Calculated properties

Calculations on a Hf atom (bonded to 4 I, and to O of the surface) of intact adsorbed HfI4 on hydroxylated m-HfO2(-111) with terminal and bridging OH coverages of 2.3 and 2.3 nm⁻² (coverage 0.76 × 10¹⁴ cm⁻²) with PBEsol ΔSCF on r²SCAN+rVV10 geometries (remark: its lab check passed, but had no case like this; at best metastable, as a reacted form is lower; a bond of the surface opens; less sure for a transition metal in a compound) yield a Hf 4f7/2 binding energy shift relative to the substrate peak of 0.77 eV.